{"formula": "[Fe(C10H13N2O8)(H2O)] (solvent: water)", "case": "pentagonal bipyramidal, sextet, ligand bound by 2 amine N and 4 carboxyl O, protonated at carboxyl O; ligand, in any protonation state: ethylenediaminetetraacetate", "xc": "B3LYP-D4/C-PCM with 12 explicit outer waters", "mean bond length from Fe to the ligand's carboxyl O [Å]": 2.049, "mean bond length from Fe to the ligand's amine N [Å]": 2.384, "mean bond length from Fe to water [Å]": 2.153, "number of hydrogen bonds donated to the outer waters": 3, "number of hydrogen bonds accepted from the outer waters": 8}